Calculated properties

With HSE06 hybrid DFT, we obtain for LuY2O4I (No. 38) a net magnetization of 0.00 μB per atom.